GaAlS3 (No. 62) by r2SCAN → Ga-site V_zz -0.83 ×10²¹ V/m², η_Q(Ga) 0.85, unsigned quadrupole coupling constant (QCC) of Ga 3.44 MHz, position of the highest-frequency peak in the gallium NQR spectrum 1.92 MHz, Al-site V_zz -0.62 ×10²¹ V/m², η_Q(Al) 0.55
Sc8CuIn3 (No. 186) by r2SCAN → d ln μ/d ln V of the magnetic moment μ 0.03, bulk modulus B 71.6 GPa
LaCrRuO6 (P-1) by r2SCAN+U → energy separation to the next valence band of the same spin 0.00 eV
Mn7ZnN2 (No. 123) by r2SCAN → site-resolved magnetic moment (Zn) -0.17 Bohr magnetons, site-resolved magnetic moment (N) -0.07 Bohr magnetons